formula & symmetry & system & functional & remark & result \\
\hline
gas-phase reaction e + CF3OCH3 → OCH3⁺ + CF3⁻ + e (ion-pair formation, rearranged cation) & - & parent molecule: methyl trifluoromethyl ether & r²SCAN-D4//ωB97X-D3(BJ) & not checked against measurements & reaction threshold energy from thermochemistry at 0 K 10.03 eV \\
cubic CoSi & P213, No. 198 & substrate-free layer, 1.75 nm thick, parallel to the (100) plane, slab of 32 atomic layers ending in Co/Si on each side, both truncated 1.32 Å above the next Co/Si plane, 300 K, current flow along the in-plane <100> axis of lower conductance & PBEsol on rescaled r²SCAN geometries & not checked against measurements; functionals differ widely on its moments & width-normalised ballistic conductance for a chemical potential shift of -0.2 eV 5.19 G₀/nm; width-normalised ballistic conductance for a chemical potential shift of -0.1 eV 5.68 G₀/nm; width-normalised ballistic conductance for a chemical potential shift of +0.1 eV 4.96 G₀/nm; width-normalised ballistic conductance for a chemical potential shift of +0.2 eV 6.20 G₀/nm \\
O vacancy with added H near the amorphous Al2O3/amorphous InGaZnO4 interface & - & within non-crystalline InGaZnO4, 6.4 Å from interface no. 1 & HISS & one site in one model; shallow levels aren't counted; the passivant doesn't stay bonded at the defect; includes a wider rearrangement of the stack & q for E_VBM ≤ E_F ≤ E_CBM in a-InGaZnO4 3 e \\
r-TiO2 (rutile phase) & - & (110) film strained 50% of the way to the lattice of IrO2, space group Cmm2, the ideal rutile cell's axes a ≤ b & GGA-PBEsol & not checked against measurements & lattice parameter a 4.543 Å; b 4.543 Å; length of lattice vector c 3.047 Å; V_cell/Z 31.44 Å^3; largest cell-angle deviation Δθ_max from 90° 0.3 deg \\
F_Mo defect at a depth of 4.6 Å in Mo/Si-terminated tetragonal MoSi2(110) & - & F moves off-site on relaxation & r²SCAN+rVV10 on rescaled rev-vdW-DF2 geometries & the same calculation in rev-vdW-DF2 missed its lab check on pure metals & E_f(F_Mo) vs. HF(g) − 0.5 H2(g) and solid Mo 4.68 eV \\
gaseous [(InCl3)2]⁻ & - & doublet, anion of: indium trichloride dimer & ωB97X-D3(BJ) & - & lowest In Hirshfeld atomic charge 0.34 e; most positive stockholder (Hirshfeld) charge of any In atom 0.51 e; lowest Cl Hirshfeld atomic charge -0.38 e; most positive stockholder (Hirshfeld) charge of any Cl atom -0.20 e; minimum stockholder (Hirshfeld) spin population at an individual In atom 0.01; maximum Hirshfeld N_α − N_β on one In atom 0.62 \\
N-for-O substitution in amorphous In-Ga oxide with 1 In to every 1 Ga & - & O site, first shell in the undefected cell: 2 Ga at 1.82, 2.01 Å + 2 In at 2.16, 2.20 Å & HSE06 (relaxed in HSE06) & a learned potential made the glass; not checked against measurements, and a related check on crystals missed; one site in one model; includes a lasting rearrangement of the glass & (0/-1) CTL below the CBM 0.74 eV; (+1/-1) CTL above the VBM 2.45 eV; (0/-1) CTL above the VBM 1.89 eV \\
HfBr4 on the hydroxylated (001) facet of anatase-phase TiO2 carrying 4.7 terminal OH groups per nm² & - & molecular adsorbate, areal density 0.78 nm⁻² & r²SCAN+rVV10 & distant slab atoms move, so it may depend on the cell's size; the real surface's reconstruction is left out & net charge of the adsorbed species by Bader partitioning 0.11 e; change in vacuum level on adsorption 0.41 eV \\
β-Si3N4 & P63/m & Os on Si's site, net spin 1 μB at charge +1 and 0 μB at charge 0 & r2SCAN meta-GGA & such energies were too low in their lab check & vertical emission energy for radiative electron capture at charge state +1 3.25 eV; vertical optical ionization energy, electron to the conduction band, initial charge state 0 4.53 eV; photon energy of vertical emission on hole capture at charge 0, if radiative 0.46 eV; vertical absorption energy for exciting a valence band electron to the defect at charge +1 1.74 eV \\
monoclinic InGaZnO4 & P2/m, No. 10 & defect pair of a Sn-on-Ga substitution and the O vacancy, cations ordered, O site, first shell of 1 Ga + 3 In with mean distance 2.15 Å, m_tot = 0 μB at q = +3 and 1 μB at q = +2, metastable (not lowest-energy) state at q = +2 & r2SCAN meta-GGA & one charge is never the lowest (negative U); the pair isn't bound at some charges; one vibration describes it poorly; such barriers missed their lab check, and real ones can be far lower & classical barrier to hole trapping by the defect in charge state +2, from configuration-coordinate curves 0.15 eV \\
electron ionization of gaseous ZrF(OH)2 with neutral loss of ZrF(OH) to leave OH⁺ and 2 free electrons & - & - & r²SCAN-D4//ωB97X-D3(BJ) & not checked against measurements; a ground state's spin is unsure & reaction threshold energy from thermochemistry at 0 K 18.60 eV \\
an adatom of Cu on free-standing monolayer InSe & - & - & rev-vdW-DF2 & the same atoms are lower as another defect; not checked against measurements & binding energy of the free neutral atom to the sheet (positive if bound) 1.58 eV \\
the transition state of the gas-phase abstraction Co(tmeda)Cl2 + CH3 → Co(tmeda)Cl + CH3Cl & - & triplet path; tmeda: tetramethylethylenediamine & ωB97X-D3(BJ) & - & breaking Co–Cl bond length 2.38 Å; MBO(Co–Cl) for the breaking bond 0.47; forming C–Cl bond length 2.01 Å; Mayer bond order of the incipient C···Cl bond 0.60 \\
Ba-doped tetragonal (P42/nmc) Hf0.5Zr0.5O2 with Ba on 3.12% of cation sites and compensating vacancies on 1.56% of O sites & - & epitaxially strained to the (001) plane of the polar phase at +2% biaxial strain, in its own lowest-energy orientation, single Zr16Hf15BaO63 SQS & GGA-PBEsol & the same calculation in r2SCAN+rVV10 missed its lab check; the tetragonal cell is distorted, and is tetragonal only on average & mean static dielectric constant at fixed strain 40.4; out-of-plane static dielectric constant (constant strain, c axis in plane) 46.6; lowest principal static κ at fixed strain 23.7; intermediate principal value of the clamped static dielectric tensor 46.6; highest principal static k value at fixed strain 51.0 \\
clean Ru(0001) surface & - & reaction benzotriazole → C6H4N3* + H* (by C-H scission), in-plane cell area 1.01 nm² & optB88-vdW//r²SCAN+rVV10 & not checked against measurements & E(adsorbed products) − E(separated reactants) -2.22 eV \\
β-ZrF4(-111) & - & reaction Zr* + 4 F* + 3 HBr(g) → Zr vacancy + ZrFBr3(g) + 3 HF(g) at a top Zr atom (originally bonded to 6 F), 1.80 nm² cell & r²SCAN+rVV10 & this method missed its lab check on which materials etch & overall reaction energy per atom removed 3.27 eV \\